DFT results

* tetragonal Na1 Sb2 Ta6 W7 in P4/mmm: DFT-r2SCAN calculated VBM–CBM gap 0.00 eV
* tetragonal Be1 La2 Li4 O8 Si1 in P4̄2m: PBEsol, at the ground state's structure estimated energy of the trivalent cerium 5d state below the bottom of the conduction band 0.82 eV
* tetragonal Pd9 Ta1 Ti6 in P4mm, interstitial C: DFT-r2SCAN E_b of one added C atom 0.44 eV, V(host + one C atom) − V(host) 4.4 Å³, net spin moment change of the simulation cell after inserting one carbon atom 0.72 μ_B
* orthorhombic In4 K1 Ni1 in Cmcm: DFT-r2SCAN bulk modulus B 41 GPa